Task: estimate the transition-state theory on r²SCAN+rVV10 result for the reaction HfCl4 → HfCl3* + Cl* at a full inhibitor layer of C6H6 (bound by C6H6 → C6H5* + ½ H2; 2.7 per nm²) on bare (110) face of tungsten (cell footprint 1.48 nm², gas pressure set to 10 Pa) (remark: not checked against measurements; from a constrained structure, not a true saddle; the top may be a constrained point on the way into the layer; with estimated vibrations).
Answer: Arrhenius activation energy of the surface reaction starting from the adsorbed state at 250 °C 0.17 eV, log10 of the pre-exponential factor for the reaction from the adsorbed state in s⁻¹ at 250 °C 13.1, log10 of the forward rate constant from the adsorbed state (s⁻¹) at 250 °C 11.5, log10(k_−1/s⁻¹) for the reverse step at 250 °C 12.4 and log₁₀ of the forward reaction rate per surface site (s⁻¹) at 250 °C, back reaction ignored 3.2

Q: What does HSE06-D3(BJ)//r²SCAN+rVV10 give for the reaction [C5H13O2Si]* + Mo(PhEt)2 → [C5H13O2Si]Mo(PhEt)* + PhEt (Mo(PhEt)2 = bis(ethylbenzene)molybdenum) at a full inhibitor layer of trimethoxy(propyl)silane (bound by Si(nPr)(OMe)3 + H* → SiC5H13O2* + CH4O; 2.8 per nm²) on a-SiO2 with an OH site density of 4.1 sites/nm² (1.45 nm² supercell) (remark: not checked against measurements; from a constrained structure, not a true saddle; one patch of a glass that a learned potential made; the slab has a lower form)?
A: The transition-state energy referenced to the reactants at infinite separation is 2.43 eV and the surface reaction barrier starting from the adsorbed state is 3.15 eV.

Task: estimate the r²SCAN result for amorphous indium gallium zinc oxide (In:Ga:Zn = 2:2:1 in atomic ratio) with interstitial hydrogen (q = -1, H attached to an O that binds Zn at 1.99 Å, In at 2.26 Å and In at 2.47 Å, with the second-nearest O 2.32 Å from H) (remark: a learned potential made the glass; this method's wavenumbers just missed their lab check).
Answer: O-H stretching vibration wavenumber without anharmonic correction 3680 cm^-1, length of the O–H bond 0.969 Å and Bader atomic charge of H 0.54 e

Q: What does HISS give for a single H trapped at an O vacancy in amorphous Ga–Zn–O with an Ga:Zn cation ratio of 5:1 (per-site values, averaged) (remark: a learned potential made the glass; not checked against measurements; leaves out levels buried in the valence band, so may be too shallow)?
A: The occupied Kohn–Sham defect level relative to the CBM, q = -1 is -2.62 eV.

Q: What does RPBE//r²SCAN+rVV10 give for the reaction HfI2* + 2 F* → Hf vacancy + HfF2I2(g) at a top Hf atom (originally bonded to 5 F and 1 O) on amorphous HfO2 surface with an F coverage of 6.7 nm⁻² (1.19 nm² surface cell) (remark: not checked against measurements; a state may be metastable; one patch of a glass that a learned potential made; the surface is metastable, as it has a lower form)?
A: The desorption energy of the etching product is 1.20 eV.

Q: What does rev-vdW-DF2 give for Ta(HCl)(NH2)Cl3 adsorbed on the nitrogen-terminated (10-11) face of epsilon-phase TaN?
A: The net Bader charge of the adsorbate is -0.73 e, the work-function difference between the surface with and without the adsorbate, one adsorbate per 1.12 nm² is 0.11 eV and the highest adsorbate normal-mode frequency (harmonic approximation) is 3416 cm^-1.

Q: What does ωB97M-V//ωB97X-D3(BJ) give for the gas-phase dissociative ionization e⁻ + AsMe2(NCO) → AsMe(NCO) + CH3⁺ + 2 e⁻ (remark: not checked against measurements)?
A: The reaction threshold energy from thermochemistry at 0 K is 12.45 eV.

Task: estimate the r²SCAN+rVV10 result for the reaction [C2H3O2]* + Ru(tmm)(CO)3 → [C2H3O2]Ru(tmm)(CO)2* + CO (Ru(tmm)(CO)3 = tricarbonyl(trimethylenemethane)ruthenium) at a full inhibitor layer of acetic acid (bound by AcOH + OH* → C2H3O2* + H2O; 5.6 per nm²) on model native oxide of Cu: Cu2O(100), bridging OH coverage 5.6 per nm² (1.43 nm² supercell) (remark: an unconfirmed saddle).
Answer: Bader partial charge on the reacting O atom in the transition-state structure -1.23 e, Bader partial charge on the reacting Ru atom in the transition-state structure 0.90 e and Bader partial charge on the reacting C atom in the transition-state structure 1.12 e

Task: estimate the r²SCAN result for interstitial molecular O2 in amorphous InGaZnO4 quenched at 270 K/ps (at a site next to a void, relaxing in charge state 0 to triplet O2 with one O not bonded to any metal and the other bonded to In at 2.59 Å, Fermi level at the CBM, relative to O2 gas) (remark: a learned potential made the glass; not checked against measurements, and a related check on crystals missed; without dispersion; one site in one model).
Answer: energy required to form the defect in charge state 0 0.11 eV and energy required to form the defect in charge state -1 -0.72 eV

Task: estimate the PBEsol ΔSCF on r²SCAN geometries result for N at a substitutional site next to Sn at a substitutional site in Si (charge -1, atom: Sn with 3 Si at 2.55 to 2.56 Å and 1 N at 2.98 Å, part of the defect) (remark: such values missed their lab check, which had only other elements; one k-point can split like atoms by about 0.3 eV).
Answer: Sn 3d BE shift referenced to the tin-on-silicon defect with charge 0 -0.86 eV

Q: What does r²SCAN+rVV10 give for one copper atom on free-standing graphene with a six-atom hole (one ring) whose 6 rim atoms each carry one hydrogen atom (adatom binding site, substrate supercell of 72 atoms)?
A: The work function of the atom-bearing side is 4.16 eV.

Task: estimate the HSE06-D3//r²SCAN+rVV10 result for H2O2 on bare, buckled-dimer Si0.5Ge0.5(100) with p(2×2) periodicity (coverage 0.82 per nm², reacted: split into OH (on Ge and Si) and OH (on Si), 1 O-O bond opened) (remark: the same calculation in r2SCAN+rVV10 missed its lab check; one random arrangement of the alloy; other products may be lower).
Answer: reactive adsorption energy from the gas (negative if exothermic) -6.02 eV

Task: estimate the TASK on r²SCAN geometries result for 4H-SiC (P63mc) with a substitutional Ge concentration of 3.0×10²¹/cm³ (6.25% of C lattice sites) (ordered neutral h-site dopants, 4 Si neighbors, undoped-host lattice (r2SCAN), site sym. 3m, w/o SOC) (remark: not checked against measurements; another form is close in energy, and other methods may prefer it; the conduction band edge is ill-defined).
Answer: energy shift on doping of the lowest component of the split conduction band minimum -0.557 eV, lowest-sublevel spectral weight of the split conduction band minimum (CBM) 23 %, E(2nd-lowest split CBM level, doped) − E_CBM(undoped) 0.151 eV and spectral weight of the second-lowest level of the split conduction band edge 64 %

Task: estimate the r²SCAN result for Li on Ga's site in zinc-blende GaP in F-43m (in its lowest form at each charge) (remark: not checked against measurements).
Answer: double acceptor level (−/2−) above Ev 0.30 eV, pressure derivative of the (-1/-2) level position above the valence-band maximum -2 meV/GPa and linear pressure coefficient of E_CBM − ε(-1/-2) -17 meV/GPa

Task: estimate the LAK + Boltzmann transport with a constant mean free path result for shandite Pb2Ni3S2 (geometry optimized at the r²SCAN level) (remark: the same calculation in r2SCAN missed its lab check).
Answer: single-band carrier concentration at 295 K from the absolute value of the mean RH 1.54 ×10²² cm⁻³ and Hall mobility per nm of mean free path at 295 K 1.30 cm²/(V s)

Task: estimate the ωB97M-V//ωB97X-D3(BJ) result for the gas-phase unimolecular decomposition of the OsCl3 cation to OsCl2 + Cl⁺ (remark: not checked against measurements).
Answer: ΔE of dissociation at 0 K 7.01 eV

Task: estimate the r²SCAN result for a Mn dopant on an Al site in CsCl-type AlRu (remark: not checked against measurements).
Answer: defect relaxation volume -0.2 Å^3, local moment of the impurity atom 3.0 Bohr magnetons, defect-induced magnetic moment change ΔM 1.9 Bohr magnetons, biaxial strain coefficient of the formation energy, (001) plane, tensile strain positive 4 meV/% and ∂E_form/∂ε for [100] uniaxial loading with free lateral relaxation, tensile strain positive 1 meV/%

Q: What does r²SCAN give for an excess Sb atom in non-crystalline SiO2 (defect charge +3, energetically preferred site of each cell, arithmetic mean over cells) (remark: a learned potential made the glass)?
A: The QTAIM charge of Sb is 2.09 e and the net spin moment is 0 Bohr magnetons.

Task: estimate the PBE0-D3(BJ)//ωB97X-D3(BJ) result for the gas-phase dissociation SnMe3(NHMe) → SnMe3 + NHMe (remark: not checked against measurements).
Answer: bond dissociation energy at 0 K 2.82 eV

Q: What does PBE0-D3(BJ)//ωB97X-D3(BJ) give for an intermediate in the gas-phase ligand-exchange reaction TiF4 + Al(CH3)3 → Ti(CH3)F3 + Al(CH3)2F (singlet spin state, old bonds retained alongside the new) (remark: not checked against measurements)?
A: The H − H(separated reactants) at 298 K is -59.2 kJ mol⁻¹.

Q: What does r²SCAN give for an isolated 1.13 nm thick (11-20) slab of hexagonal MoP in P-6m2 (conduction along [1-100] at 300 K, 7 atomic planes thick) (remark: not checked against measurements; magnetic here, unlike the bulk, perhaps spuriously; functionals differ widely on its moments)?
A: The ballistic conductance per unit width is 4.35 G₀/nm, the ballistic conductance per unit cross-sectional area is 0.298 ×10¹⁵ S/m², the conductance per unit cross section relative to bulk in the ballistic limit is 0.502, the (σ/τ)/(σ/τ)_bulk at equal constant τ is 0.283 and the majority-spin ballistic conductance fraction G_maj/(G_maj + G_min) is 50 %.

Task: estimate the RPBE + dilute-defect thermodynamics result for a Pd-on-Si antisite in orthorhombic PdSi in Pnma (remark: not checked against measurements).
Answer: effective defect formation energy in the stoichiometric compound at low temperature 1.60 eV

Task: estimate the PBE0-D4//rev-vdW-DF2 result for solid Ti2(C4H10Se2)Cl8 (C4H10Se2 has SMILES CC[Se][Se]CC) (molecular crystal, space group P3121, 3 formula units per primitive cell) (remark: the same calculation in rev-vdW-DF2 missed its lab check on differences between like compounds).
Answer: electronic sublimation energy (no vibrational corrections) 128.6 kJ mol⁻¹, Δ_subH at 298 K 124.4 kJ mol⁻¹ and static sublimation energy (D4 dispersion term only) 128.2 kJ mol⁻¹

Task: estimate the r²SCAN with HSE06 band edges + a hydrogenic model with r²SCAN's band mass result for an Y dopant on a Zn site in ZnO (remark: the host's gap may be too narrow; this method missed its lab check).
Answer: donor level (+/0) above Ev 2.51 eV and donor level (+/0) below Ec 0.03 eV

Task: estimate the PBEsol + defect scattering theory result for off-center N_Al in tetragonal Al3Ru2 in I4/mmm (Al 2a site) (remark: not checked against measurements; it's magnetic in only some functionals).
Answer: direction-averaged residual resistivity per atomic percent in the dilute limit 64.3 μΩ cm per at.%

Q: What does PBE0-D3(BJ) give for gaseous MoF2Cl3?
A: The Mo-F internuclear separation (center-ligand) is 1.803 Å, the shortest Mo-Cl distance, centre to ligand is 2.216 Å, the longest Mo–Cl distance from central atom to ligand is 2.288 Å, the intrinsic atomic orbital charge on the central Mo is 1.62 e and the net atomic charge of the central molybdenum atom by Bader partitioning is 2.44 e.

Q: What does harmonic transition-state theory on RPBE//rev-vdW-DF2 give for scission of surface-bound CCHCHCHC into surface-bound CHCHCHC and a carbon adatom on Ru(0001)?
A: The decadic logarithm of the forward rate coefficient in s⁻¹ at 200 °C is -4.1, the decadic logarithm of the forward rate coefficient in s⁻¹ at 300 °C is -1.1, the decadic logarithm of the forward rate coefficient in s⁻¹ at 400 °C is 1.1 and the log10 of the reverse rate constant in s⁻¹ at 300 °C, per site at unit coverages is 1.7.

Task: estimate the HSE06+rVV10 on r²SCAN+rVV10 geometries result for one Ca atom on free-standing monolayer 1H-MoS2 with O in place of one S of the upper face (remark: the same calculation in r2SCAN+rVV10 missed its lab check; may not be converged).
Answer: maximum binding energy over all sites, relative to the free atom (positive = bound) 2.47 eV, saddle-point energy for permeation relative to the free atom 3.64 eV, energy of the lowest-energy site referenced to the adatom on the pristine sheet -0.92 eV and energy at the through-sheet saddle point with respect to an adatom on the defect-free sheet 5.18 eV

Task: estimate the HSE06 result for interstitial H in cubic In2O3 (in the q = +1 charge state).
Answer: shortest H–O interatomic distance 0.99 Å, spring constant for stretching between hydrogen and the closest oxygen atom 39.7 eV/Å², H–O distance to the 2nd nearest O atom 1.78 Å, radial H–O force constant kr (2nd closest neighbouring O atom) -1.8 eV/Å², shortest H–In interatomic distance 2.27 Å and spring constant for stretching between hydrogen and the closest indium atom 3.0 eV/Å²

Task: estimate the DD-RSH-CAM result for a Sb dopant on a B site in hexagonal BN.
Answer: nearest-neighbor Sb-N distance (charge state +2) 1.86 Å, Δr(Sb) from the lattice site, q = +2 1.02 Å, nearest-neighbor Sb-N distance (charge state +1) 1.91 Å, Δr(Sb) from the lattice site, q = +1 0.90 Å, nearest-neighbor Sb-N distance (charge state 0) 1.95 Å and Δr(Sb) from the lattice site, q = 0 0.81 Å

Task: estimate the scalar-relativistic r²SCAN result for an isolated neutral Tc–In atom pair (different orbitals for different spins, lowest state found).
Answer: net number of unpaired spins at a separation of 1.4 Å 0.00, net number of unpaired spins at a separation of 1.5 Å 2, net number of unpaired spins at a separation of 1.6 Å 2, net number of unpaired spins at a separation of 1.8 Å 4 and net number of unpaired spins at a separation of 2 Å 4

Task: estimate the ωB97M-V/SMD//B3LYP-D4 with no outer waters result for the aqueous conversion of [Cd(H2O2)(OH)2(H2O)2] (distorted square pyramidal, singlet, ligand bound by 1 OH, protonated at O and coordinated O) to [Cd(HO2)(OH)(H2O)3] (square pyramidal, singlet, ligand bound by 1 O, protonated at O) (balanced by liquid water; ligand, in any protonation state: peroxide) (remark: not checked against measurements).
Answer: standard Gibbs energy difference (products − reactants) at 25 °C -2.2 kJ mol⁻¹